DFT results

[r2SCAN with independent particles and HSE06's gap] TiO2 (Pbcn): Vd = 17.4, polarization anisotropy of the absorption onset = 0.14 eV, ε∞ (IPA) = 5.91, theoretical maximum solar cell efficiency for a film 500 nm thick = 0.0 %, optical absorption coefficient α at 589 nm = 0.00 per μm [observed: TiO2 (rutile, P42/mnm): electronic permittivity = 7 (single crystal, direction not clearly stated)]